Computed values

Within r²SCAN, Pd<sub>6</sub>Cu<sub>4</sub>Au<sub>6</sub>B (palladium copper gold boride) (space group Im-3m, cubic) is found to have a formation energy from the elements of -0.15 eV per atom.

L21 Ru<sub>2</sub>NbGa was studied in r²SCAN, where its formation energy from the elements equals -0.59 eV per atom.

Ca<sub>7</sub>Ta<sub>16</sub>TeO<sub>48</sub> (space group Cm, monoclinic) was studied in r2SCANh, where its formation energy from the elements equals -3.12 eV per atom.

Within GGA-PBEsol, Ti<sub>2</sub>GaAl<sub>4</sub>Ge (titanium gallium aluminum germanide) (space group C2/m, monoclinic) is found to have a formation energy from the elements of -0.44 eV per atom.

ordered Mg<sub>0.25</sub>Zn<sub>0.75</sub>O (space group Cm, monoclinic) was studied in r²SCAN, where its formation energy from the elements equals -1.95 eV per atom.

intermetallic Mg<sub>7</sub>Pt<sub>23</sub>Au<sub>4</sub> (space group Cmmm, orthorhombic) was studied in r²SCAN, where its formation energy from the elements equals -0.51 eV per atom.

Within r²SCAN, Na2BaTe2 (space group P-3m1) is found to have a formation energy from the elements of -1.52 eV per atom.

Within r²SCAN, Th<sub>7</sub>Co<sub>4</sub>Ge<sub>3</sub>Si<sub>6</sub> (space group P-6, hexagonal) is found to have a formation energy from the elements of -0.73 eV per atom.

Zn<sub>2</sub>SiS<sub>4</sub> (space group I-4, tetragonal) was studied in r²SCAN, where its formation energy from the elements equals -0.86 eV per atom.

intermetallic Cu<sub>3</sub>Zn<sub>4</sub> (space group I-43m, cubic) was studied in r²SCAN, where its formation energy from the elements equals 0.00 eV per atom.

In2Si2O7 (space group C2/m) was studied in HSE, where its formation energy from the elements equals -2.35 eV per atom.

Within r²SCAN, ordered LaGe<sub>0.5</sub>Si<sub>0.5</sub> (space group P2<sub>1</sub>/m, monoclinic) is found to have a formation energy from the elements of -0.86 eV per atom.